{"formula": "aqueous-phase hydrolysis of the Ga-As linkage by H3O⁺ in the Ga(OH)2(H2O)-AsH2 cluster representing GaAs", "case": "2 additional explicit water molecules, 1 M etchant, hydrolysis", "xc": "r2SCAN-D4/SMD//B3LYP-D4", "remark": "this method missed its lab check; includes the metal's uptake of water; the metal may hold too few waters", "free energy ΔG of the uncleaved intermediate (no group other than water added to the metal) measured from the separate reactants at 25 °C [kJ mol⁻¹]": 0.7, "Gibbs free energy change from the separated reactants to the product complex at 25 °C [kJ mol⁻¹]": -5.5}
{"formula": "aqueous Si-O scission with HF2⁻ as the etching species (Si(OH)3-OSiH3 cluster for SiO2)", "case": "plus 4 explicit H2O, etchant conc. 1 M, proceeding associatively", "xc": "ωB97M-V/SMD//B3LYP-D4", "remark": "this method missed its lab check", "free energy ΔG of the reaction intermediate referenced to infinitely separated reactants (adduct, 25 °C) [kJ mol⁻¹]": 26.2}